Simulation summary

We ran r²SCAN on orthorhombic CuSi2P3 (No. 44) (remark: without LO-TO splitting) and found that its highest phonon wavenumber at q = 0 (without LO–TO splitting) is 528 cm-1.